Calculated properties

| compound | space group | case | functional | remark | result |
|---|---|---|---|---|---|
| rhombohedral K₄CdP₂ | R3̄m | -1.6% uniaxial deformation along [112̄0] | r²SCAN | - | volume 35.8 Å3/atom |
| NaCuSe | P4/nmm | +0.8% biaxial strain in the (110) plane | PBE | without LO-TO splitting | highest phonon wavenumber at q = 0 (without LO–TO splitting) 178 1/cm |
| rhombohedral Fe₄PtNi₂ | R3̄m | lattice parameters set to Fe₄CoNi₂ values | AM05 | - | density of states N(E) averaged over approximately EF ± 0.2 eV 1.163 states/eV per atom; spin polarization around the Fermi energy -68.25 %; maximum spin magnetic moment on a single atom 2.705 Bohr magnetons |
| tetragonal AlCu | P4/mmm | - | r²SCAN | doubtful | Fermi velocity averaged over the Fermi surface 9.342 10⁵ m/s |